Simulation summary

Calculations on the Ru_Pb defect in clausthalite (lead selenide) with r²SCAN+rVV10 with HSE06 band edges (remark: a charge may not be stable; this method missed its lab check) yield a highest stable defect charge state of 3 e.
With ωB97X-D3(BJ), we obtain for gaseous YCp2Br⁺ (doublet, cation of: bromobis(cyclopentadienyl)yttrium) a shortest Y–C bond length (central atom to ligand) of 2.541 angstrom, a maximum Y–C distance (central atom to ligand) of 2.726 angstrom, an Y–Br interatomic distance of 2.584 angstrom, a minimum Br–Y–Cp angle of 100 °, a maximum Br–Y–Cp_cent angle of 134 ° and a ∠Cp–Y–Cp of 126 °.